ZnMgS2 (P-4m2, No. 115), +2% biaxial strain in the (001) plane
functional: GGA-PBEsol
energy relative to the unstrained cell: 3.124 meV/atom
mean in-plane stress, positive in tension: 1.295 GPa

MgCd4S5 (R3m), -3.6% biaxial strain in the (11-20) plane
functional: r²SCAN
remark: without LO-TO splitting
top optical phonon: 386 cm⁻¹

Al3GaPAs3 (Cm, No. 8), -1% biaxial strain in the (010) plane
functional: GFN1-xTB (tight binding)
volume: 21.7 Å³ per atom

SrO2 (C2/c, No. 15), at 10 GPa
functional: HSE
calculated smallest direct gap: 4.526 eV

Nb3WSn2 (Amm2)
functional: HSE
elastic Debye temperature: 373.9 K

SnSi7 (P-4m2, No. 115), +1% biaxial strain in the (001) plane, other dimensions held
functional: PET-MAD-S 1.6 (machine-learned potential)
energy relative to the unstrained cell: 2.420 meV/atom
mean in-plane stress, positive in tension: 1.744 GPa

AuNa3O (Pm-3m, No. 221), +3% biaxial strain in the (001) plane
functional: WC
energy relative to the unstrained cell: 8.889 meV/atom
mean in-plane stress, positive in tension: 2.362 GPa

α-N (Pa-3, No. 205)
functional: DFT-LDA
volume: 17.2 Å³ per atom

TeSe2 (C2), +0.8% uniaxial strain along [010]
functional: r2SCAN+D3(BJ)
remark: without LO-TO splitting
top optical phonon: 198 cm⁻¹

scheelite-type ZrGeO4, +0.75% biaxial strain in the (001) plane
functional: HSE
lowest optical phonon at the zone centre (negative if imaginary): 171.5 cm⁻¹

KSrP (F-43m)
functional: r²SCAN
remark: doubtful
hole mass (harmonic mean over directions): 1.456 m_e

AgGaCl3Br (P1), +2% uniaxial strain along [100]
functional: HSE
lattice constant a: 6.274 Å
lattice constant c: 6.704 Å
density: 2.960 g/cm³
mean distance to the nearest neighbour: 2.293 Å
shortest distance from Cl to its first shell of neighbours: 2.193 Å
longest distance from Cl to its first shell of neighbours: 2.196 Å